DFT results

an O vacancy holding one H in amorphous Ga-Zn oxide (Ga:Zn = 5:1)
functional: HSE
remark: a learned potential made the glass; not checked against measurements; leaves out levels buried in the valence band
standard deviation over sites of the filled Kohn-Sham defect level (charge -1): 0.31 eV

an O vacancy holding one H in amorphous InGaZnO4 (cooled at 3 K/ps)
functional: r²SCAN
remark: a learned potential made the glass; not checked against measurements; leaves out levels buried in the valence band; some of its traps are shallow in r2SCAN, and may ionise in a larger cell
standard deviation over sites of the filled Kohn-Sham defect level (charge -1): 0.25 eV